First-principles data

1. K2TeO3 (space group P-3): DFT-r2SCAN G 15 GPa, E 38 GPa
2. CaCu2O4 (space group I41/a): r²SCAN+rVV10 G 61 GPa, E 159 GPa